Computed values

HSE06 + SOC gives electrons in Ag2MgGeO4 [I-4] a (S²σ/τ)_max at T = 300 K of 2.4 ×10¹⁰ W/(m K² s), a (S²σ/τ)_max at T = 600 K of 6.7 ×10¹⁰ W/(m K² s) and a (S²σ/τ)_max at T = 900 K of 12 ×10¹⁰ W/(m K² s).
r2SCAN + SOC gives p-type conduction in SrAl2S4 [Fddd] a (S²σ/τ)_max at T = 300 K of 12 ×10¹⁰ W/(m K² s), a (S²σ/τ)_max at T = 600 K of 17 ×10¹⁰ W/(m K² s) and a (S²σ/τ)_max at T = 900 K of 17 ×10¹⁰ W/(m K² s).